Computed values

Compound & Space group & System & expt. & Theory & Remark & Result \\
\hline
trigonal intermetallic AgIr$_{3}$Ni$_{2}$ & P3m1, no. 156 & - & - & PET-OMat-S (machine-learned potential) & - & mean atomic volume 14.0 Å³/atom \\
monoclinic In$_{4}$P$_{3}$As & Cm, no. 8 & +0.5% biaxial strain in the (001) plane & - & r2SCAN & - & orientationally averaged effective hole mass (harmonic average) 0.165 m0; energy relative to the unstrained structure 0.442 meV atom⁻¹; average in-plane stress (tensile positive) 0.555 GPa \\
CdGa2S4 & Fd-3m & - & CdGa2S4 (I-4): band gap 3.44 eV (298 K, direct; nature of gap disputed, absorption) & optB88-vdW & - & computed VBM–CBM gap 1.00 eV \\
trigonal Ga$_{4}$Se$_{3}$S & P3m1, no. 156 & - & - & HSE06 & - & computed VBM–CBM gap 1.84 eV \\
rhombohedral intermetallic Ti$_{2}$FePt$_{3}$ & R$\bar{3}$m, no. 166 & - & - & PBEsol & doubtful & E$_{form}$ -0.51 eV/atom \\
hexagonal yttrium gold oxide (YAuO$_{2}$) & P6$_{3}$/mmc, no. 194 & - & - & LDA & - & mean high-frequency relative permittivity 5.540; long-wavelength index of refraction (isotropic average) 2.354; Δn (n$_{e}$ − n$_{o}$) -0.086 \\
orthorhombic Zn$_{4}$MgSeTe$_{4}$ & Imm2, no. 44 & - & - & PBE & - & mean atomic volume 29.2 Å³/atom \\
L12 AgCu$_{3}$ & Pm$\bar{3}$m, no. 221 & -1% biaxial strain in the (001) plane & - & r2SCAN & without LO-TO splitting & ω$_{max}$(Γ) 234 1/cm \\